{"formula": "bare ruthenium(0001)", "case": "reaction RuCp2 → C10H9Ru* + H* (by C-H scission; RuCp2 = bis(cyclopentadienyl)ruthenium) at a full inhibitor layer of bis(dimethylamino)dimethylsilane (bound by SiMe2(NMe2)2 → SiC6H17N2* + ½ H2; 1.9 per nm²), less one molecule per cell,, 1.57 nm² cell", "xc": "r²SCAN+rVV10", "remark": "not checked against measurements", "reaction energy from the separated reactants to the adsorbed products [eV]": -1.80}